metal–insulator–metal stack of a-ZrO$_{2}$ between TiN(001) electrodes, with 5.2 more O atoms per nm², interface ID: 2 | LAK (remark: one small model of the interface; the same calculation in HSE06 failed its lab check on electron barriers) | valence band offset between the electrode Fermi level and the oxide VBM 2.48 eV